First-principles data

Calculations on Be(Ga)–F(i) in wurtzite gallium mononitride in P6_3mc (charge -1, spin 1/2, about Cs symmetry, nucleus: Ga with 4 N at 1.87 to 1.96 Å, 1.87 Å from the atom with the most spin) with HSE06 hybrid DFT (remark: the isotropic part lacks core polarization) yield a principal ⁶⁹Ga hyperfine value (smallest in size) of -99.1 MHz, a principal ⁶⁹Ga hyperfine value (middle in size) of -102 MHz and a principal ⁶⁹Ga hyperfine value (largest in size) of -104 MHz.